Simulation summary

With DFT-PBEsol, we obtain for MgZnO2 (space group Cm) (+1% biaxial strain in the (010) plane) an energy difference ΔE with respect to the unstrained lattice of 1.186 meV atom⁻¹ and an average in-plane stress (tensile positive) of 1.775 GPa. With DFT-PBEsol, we obtain for tetragonal Ag₂BaSe₂ (space group I4/mmm) a mass per unit volume of 7.142 g/cc, a mean NN distance of 2.861 Å, a lattice parameter a of 4.148 Å, a lattice parameter c of 13.81 Å and a ⟨d⟩ from the Ag site to its 4 NNs of 2.732 Å. Calculations on cubic PtK₂H₆ (space group Fm-3m) with HSE06@PBE yield a calculated band-gap energy of 5.0 eV. With DFT-PBE, we obtain for rhombohedral MgCu₂Si₂O₆ (space group R-3) a mass per unit volume of 3.745 g/cc, a mean NN distance of 1.730 Å, a lattice parameter a of 5.295 Å, a lattice parameter c of 16.63 Å and a ⟨d⟩ from the Cu site to its 3 NNs of 2.001 Å. With AM05+U, we obtain for orthorhombic CuYOS (space group Pmm2) (at 15 GPa) a calculated band-gap energy of 0.0 eV. Calculations on tetragonal MgKSb (space group P4/nmm) with DFT (LDA) (remark: doubtful) yield a harmonic average of the effective mass of holes over crystal directions of 0.502 m₀. With HSE06@PBE, we obtain for trigonal PtRb₂C₂ (space group P-3m1) (lattice fixed to that of Cs₂PtC₂) a calculated band-gap energy of 1.7 eV. Calculations on monoclinic AuAsP₂Se₇ (space group C2) with DFT-PBE yield a harmonic average of the effective mass of holes over crystal directions of 0.868 m₀.